DFT results

Task: estimate the DFT (r2SCAN) result for Cs2KMoBrF5 [I4mm] (+3% biaxial strain in the (001) plane).
Answer: total magnetic moment per atom 0.3 μ_B/atom

Task: estimate the DFT-PBEsol result for EuAgSeF [P4/nmm] (+3% uniaxial strain along [110]).
Answer: total magnetic moment per atom 1.7 μ_B/atom

Q: What does DFT (r2SCAN) give for CoMoN2 [P6_3mc, #186]?
A: The total magnetic moment per atom is 0.7 μ_B/atom.

Task: estimate the PBEsol+SOC result for La2Mn2O3Te2 [I4/mmm, #139] (-2.4% biaxial strain in the (100) plane).
Answer: total magnetic moment per atom 0.0 μ_B/atom

Task: estimate the r2SCAN+D3(BJ) result for As2FeO [Pmc2_1, #26] (-3.6% uniaxial strain along [100], other dimensions held).
Answer: total magnetic moment per atom 0.0 μ_B/atom

Task: estimate the HISS result for Ga4Mn [Im-3m, #229] (+2% biaxial strain in the (001) plane).
Answer: total magnetic moment per atom 0.0 μ_B/atom

Q: What does PBEsol+SOC give for DyWO4 [Cmmm]?
A: The total magnetic moment per atom is 0.7 μ_B/atom.

Q: What does DFT-PBEsol give for MnPd5 [P4/mmm] (remark: not the ground state)?
A: The total magnetic moment per atom is 0.7 μ_B/atom.